Computed values

According to HSE06, the v_Ag⁰ defect (next to 5 Ag, 1 Ru and 8 Sc) in Sc-Ru-Ag compound Sc₄RuAg₃ [P4/mmm] (32-atom cell) has a density of states within about 0.4 eV of the Fermi level of 0.570 states/eV per atom.

At the HSE06 level, Ti substituting for Al (site 1 of 3) in WAl5 [P6322] (1 in 40) shows a density of states within about 0.4 eV of the Fermi level of 0.187 states/eV per atom.

At the HSEsol level, the C_N defect in InGa₃N₂As₂ [Cmm2] (1 in 8) shows a density of states within about 0.4 eV of the Fermi level of 0.109 states/eV per atom.

According to rVV10, SnTe₂ (tin telluride) [P6₃mc] (remark: doubtful: it relaxed to a cell whose proportions differ from the given one's by over 8%) has a density of states within about 0.4 eV of the Fermi level of 0.669 states/eV per atom.

At the PBEsol level, EuCa2Sn4 [Immm] shows a density of states within about 0.4 eV of the Fermi level of 1.073 states/eV per atom, a spin polarisation near the Fermi level of 55.31 % and a largest spin moment on one atom of 6.896 μB.

According to HSE12, Heusler ScPd₂Pb has a density of states within about 0.4 eV of the Fermi level of 0.336 states/eV per atom.

At the HSE06+D3(BJ) level, AsP₂S₆ [P3̄1m] shows a density of states within about 0.4 eV of the Fermi level of 0.268 states/eV per atom.

At the PBEsol level, Ti₃Mn₃SiAs₂ [P6̄2m] shows a density of states within about 0.4 eV of the Fermi level of 0.685 states/eV per atom, a spin polarisation near the Fermi level of 18.12 % and a largest spin moment on one atom of 0.396 μB.

At the PBEsol level, the Zr_Ta defect in Ta-Nb-W compound TaNbW₂ [F4̄3m] (12.5% Zr) shows a density of states within about 0.4 eV of the Fermi level of 0.724 states/eV per atom.

At the PBEsol+U level, the Sr_Ba defect in Ba-Pt-In compound BaPt₄In [F4̄3m] (1 in 4) shows a density of states within about 0.4 eV of the Fermi level of 0.380 states/eV per atom.

According to LDA, Ba3Ti4O9 [R-3m] has a density of states within about 0.4 eV of the Fermi level of 0.526 states/eV per atom and a largest spin moment on one atom of 0.001 μB.

According to rVV10, the v_Se⁰ defect (site 2 of 4) in HfZr₂TaSe₈ (hafnium zirconium tantalum selenide) [P2/m] (24-atom cell) has a density of states within about 0.4 eV of the Fermi level of 0.387 states/eV per atom.